Calculated properties

4H-SiC in P63mc, Hg on Si's site, 4H polytype, charge +1, spin 3/2, on the hexagonal site of Si, about C3v symmetry, nucleus: C with 4 Si at 1.88 to 1.89 Å, 2.87 Å from the atom with the most spin, mean of 6 alike | r2SCAN on HSE06 geometries | net spin within the atom's Voronoi cell 0.059 electrons